Simulation summary

The recoil ejection of OH from the surface of rearranged form of amorphous InGaZnO4 with OH (kick along the outward normal to the group OH as a whole, which has 1 O-Ga bond to the surface and whose O lies 1.33 Å below the highest atom, 1.16 nm² cell at 0 K, one trajectory after a recoil of 5.413 eV) was studied in r²SCAN molecular dynamics (remark: a learned potential made the glass), where its OH kinetic energy perpendicular to the surface at 7.06 fs equals 4.51 eV, its OH kinetic energy perpendicular to the surface at 15.08 fs equals 3.05 eV, its OH kinetic energy perpendicular to the surface at 24.05 fs equals 1.93 eV, its OH kinetic energy perpendicular to the surface at 36.05 fs equals 1.19 eV, its OH kinetic energy perpendicular to the surface at 51.05 fs equals 0.78 eV and its OH kinetic energy perpendicular to the surface at 69.05 fs equals 0.55 eV.
Within r²SCAN molecular dynamics, the recoil ejection of OH from the surface of aminated monoclinic HfO2(001), with 3.8 bridging NH2 and 3.8 bridging OH per nm² (kick along the outward normal to the group OH as a whole, which has 2 O-Hf bonds to the surface and whose O lies 1.69 Å below the highest atom, 1.06 nm² cell at 0 K, one trajectory after a recoil of 8.422 eV) is found to have an OH kinetic energy perpendicular to the surface at 5.57 fs of 7.73 eV, an OH kinetic energy perpendicular to the surface at 11.5 fs of 6.22 eV, an OH kinetic energy perpendicular to the surface at 18.05 fs of 4.80 eV, an OH kinetic energy perpendicular to the surface at 24.18 fs of 3.88 eV, an OH kinetic energy perpendicular to the surface at 32.19 fs of 3.00 eV and an OH kinetic energy perpendicular to the surface at 41.8 fs of 2.29 eV.
Within r²SCAN molecular dynamics, the recoil ejection of OH from the surface of amorphous Si2N2O with 1.7 NH2, 3.4 OH and 3.4 NH per nm² (kick along the outward normal to the group OH as a whole, which has 1 O-Si bond to the surface and whose O lies 1.02 Å below the highest atom, 1.18 nm² cell at 0 K, one trajectory after a recoil of 7.624 eV) (remark: a learned potential made the glass) is found to have an OH kinetic energy perpendicular to the surface at 5.84 fs of 6.16 eV, an OH kinetic energy perpendicular to the surface at 12.97 fs of 4.00 eV, an OH kinetic energy perpendicular to the surface at 20.83 fs of 2.45 eV, an OH kinetic energy perpendicular to the surface at 31.49 fs of 1.45 eV, an OH kinetic energy perpendicular to the surface at 44.96 fs of 0.94 eV and an OH kinetic energy perpendicular to the surface at 62.96 fs of 0.66 eV.